Simulation summary

Compound  Space group  System  Theory  Remark  Result  expt.
NbTaCN  P3m1  -  SCAN  -  density of states within about 0.2 eV of the Fermi energy 0.384 states/eV per atom; Fermi-surface average of v_F 4.628 10⁵ m/s  -
Fe5Co4Pt  P4/mmm  -  LDA  -  density of states within about 0.2 eV of the Fermi energy 0.903 states/eV per atom; near-E_F spin polarization -59.01 %; largest atomic spin magnetic moment 2.695 μB  -
L12 FePd3  Pm-3m  -  PBEsol  -  density of states within about 0.2 eV of the Fermi energy 0.869 states/eV per atom; Fermi-surface average of v_F 2.797 10⁵ m/s; near-E_F spin polarization -48.54 %; largest atomic spin magnetic moment 3.206 μB  ordered moment = 2.72 μB (Cu3Au type, for Fe, ordered state)
ScTiC2  R-3m  -2% uniaxial strain along [0001]  PBEsol  -  density of states within about 0.2 eV of the Fermi energy 0.438 states/eV per atom; Fermi-surface average of v_F 5.662 10⁵ m/s; strain energy per atom 3.701 meV/atom; uniaxial stress (+ tensile, − compressive) -5.074 GPa  -
Ru4IrNi3  Fmm2  -3% biaxial strain in the (010) plane  r²SCAN  -  density of states within about 0.2 eV of the Fermi energy 1.297 states/eV per atom; strain energy per atom 41.61 meV/atom; average of the two in-plane principal stresses (tension taken as positive) -17.87 GPa  -
BiNb2SbS4  P-3m1  -  PBE  -  density of states within about 0.2 eV of the Fermi energy 0.237 states/eV per atom  -
PbCuKN2  P-4m2  -  PBE  -  density of states within about 0.2 eV of the Fermi energy 0.794 states/eV per atom  -
SnPbBa2O6  P4/mmm  under biaxial strain of +0.5% in the (001) plane  r²SCAN  doubtful  density of states within about 0.2 eV of the Fermi energy 0.027 states/eV per atom  -
MnP-type FeAs  Pnma  -3% biaxial strain in the (001) plane  PBEsol  doubtful  density of states within about 0.2 eV of the Fermi energy 0.291 states/eV per atom; strain energy per atom 24.22 meV/atom  -
NbVC2  R-3m  -  PBE  -  density of states within about 0.2 eV of the Fermi energy 0.433 states/eV per atom; Fermi-surface average of v_F 4.827 10⁵ m/s  -
cubic SRO  Pm-3m  at a pressure of 5 GPa  PBE  -  density of states within about 0.2 eV of the Fermi energy 0.495 states/eV per atom; near-E_F spin polarization 2.17 %; largest atomic spin magnetic moment 1.141 μB  SrRuO3 (perovskite, Pnma) at ambient pressure: ordered moment = 1.4 μB (for Ru, neutron diffraction)
BAlAsSb  R3m  -  WC  -  density of states within about 0.2 eV of the Fermi energy 0.234 states/eV per atom; Fermi-surface average of v_F 4.962 10⁵ m/s  -
NbWTa3C5  Imm2  -  PBEsol  -  density of states within about 0.2 eV of the Fermi energy 0.374 states/eV per atom  -
MoHfN2  P-3m1  -  PBEsol  doubtful  density of states within about 0.2 eV of the Fermi energy 0.265 states/eV per atom  -
SnCu2Ni  P-6m2  with the lattice vectors of AgCu2Sn  r²SCAN  -  density of states within about 0.2 eV of the Fermi energy 0.646 states/eV per atom; Fermi-surface average of v_F 5.309 10⁵ m/s  -
tetragonal molybdenum disilicide  -  -  PBE  -  density of states within about 0.2 eV of the Fermi energy 0.087 states/eV per atom  -
InN  P-6m2  -  AM05  -  density of states within about 0.2 eV of the Fermi energy 0.233 states/eV per atom; Fermi-surface average of v_F 3.843 10⁵ m/s; relative energy vs. the wurtzite polymorph 506.9 meV/atom  -
Hf2NbN3  P-3m1  +3% uniaxial strain along [0001]  r2SCAN+rVV10  -  density of states within about 0.2 eV of the Fermi energy 0.315 states/eV per atom  -
B2 cobalt aluminide  Pm-3m  -  PBEsol  -  density of states within about 0.2 eV of the Fermi energy 0.408 states/eV per atom; Fermi-surface average of v_F 3.010 10⁵ m/s  -
CoAgCu6  P4/mmm  -3% biaxial strain in the (001) plane  optB88-vdW  -  density of states within about 0.2 eV of the Fermi energy 0.489 states/eV per atom; near-E_F spin polarization -52.76 %; largest atomic spin magnetic moment 1.202 μB  -
NbTiCN  R3m  -  r²SCAN  -  density of states within about 0.2 eV of the Fermi energy 0.326 states/eV per atom; Fermi-surface average of v_F 6.573 10⁵ m/s  -
MoSnSe4  P2/m  -  r²SCAN  -  density of states within about 0.2 eV of the Fermi energy 0.493 states/eV per atom  -
WTaS3Se  P3m1  -  PBE+rVV10L  -  density of states within about 0.2 eV of the Fermi energy 0.407 states/eV per atom  -
B2 MnNi  Pm-3m  -  WC  -  density of states within about 0.2 eV of the Fermi energy 0.783 states/eV per atom; Fermi-surface average of v_F 3.431 10⁵ m/s; near-E_F spin polarization -63.59 %; largest atomic spin magnetic moment 3.377 μB  -